DFT results

DFT (r2SCAN) run on La₂Ni₂Ga₃ (space group #12) finished: shortest Ni–Ga bond length = 2.44 Å, shortest La–Ni bond length = 2.99 Å
DFT (r2SCAN) run on Y₂Cu₃GaAl₄ (space group #115) finished: shortest Cu–Al bond length = 2.35 Å, shortest Ga–Al bond length = 2.52 Å, shortest Y–Al bond length = 3.13 Å
DFT (r2SCAN) run on TiFeIrAl (space group F-43m) finished: shortest Fe–Al bond length = 2.57 Å, shortest Ti–Fe bond length = 2.57 Å, shortest Ti–Ir bond length = 2.57 Å
DFT (r2SCAN) run on Rb₂GaB₅O₁₀·4H₂O (space group #20) finished: shortest H–O bond length = 0.97 Å, shortest B–O bond length = 1.35 Å, shortest Ga–O bond length = 1.83 Å, shortest Rb–O bond length = 2.91 Å
DFT (r2SCAN) run on Sc6MnPt5 (space group Immm) finished: shortest Sc–Pt bond length = 2.71 Å, shortest Sc–Mn bond length = 2.90 Å
DFT (r2SCAN) run on Sc₅Zr₅Sb₆ (space group #38) finished: shortest Sc–Sb bond length = 2.86 Å, shortest Zr–Sb bond length = 2.89 Å, Zr–Zr nearest-neighbor distance = 2.91 Å
DFT (r2SCAN) run on Ca3MnAl3Si2 (space group P-62m) finished: shortest Al–Si bond length = 2.69 Å, shortest Mn–Al bond length = 2.78 Å, shortest Ca–Mn bond length = 2.97 Å
DFT (r2SCAN) run on BaSr₁₂ (space group #87) finished: Sr–Sr nearest-neighbor distance = 4.30 Å, shortest Ba–Sr bond length = 4.37 Å
DFT (r2SCAN) run on Cu₂Au₈Al₃ (space group #65) finished: shortest Au–Al bond length = 2.60 Å, shortest Cu–Au bond length = 2.62 Å
r²SCAN+rVV10 run on C₉H₄MnN₂O₄ (space group #14) finished: shortest N–H bond length = 1.03 Å, shortest C–H bond length = 1.08 Å, shortest C–O bond length = 1.23 Å, shortest C–N bond length = 1.32 Å, C–C nearest-neighbor distance = 1.39 Å, shortest Mn–O bond length = 2.06 Å
r²SCAN+U run on RbCa₂CeCl₈ (space group #10) finished: shortest Ca–Cl bond length = 2.71 Å, shortest Ce–Cl bond length = 2.75 Å, shortest Rb–Cl bond length = 3.11 Å
r²SCAN+rVV10 run on CsNiUS₃ (space group #63) finished: shortest Ni–S bond length = 2.27 Å, shortest U–S bond length = 2.65 Å, shortest Cs–S bond length = 3.48 Å
DFT (r2SCAN) run on SrLaAu10 (space group Pmmm) finished: Au–Au nearest-neighbor distance = 2.78 Å, shortest La–Au bond length = 3.23 Å, shortest Sr–Au bond length = 3.25 Å
DFT (r2SCAN) run on YCoZn₂ (space group #63) finished: shortest Co–Zn bond length = 2.49 Å, shortest Y–Co bond length = 2.71 Å
DFT (r2SCAN) run on SmIr₃B₂ (space group #191) finished: shortest Ir–B bond length = 2.22 Å, Sm–Sm nearest-neighbor distance = 3.13 Å
DFT (r2SCAN) run on CaCu5-type ThNi₅ finished: Ni–Ni nearest-neighbor distance = 2.43 Å, shortest Th–Ni bond length = 2.83 Å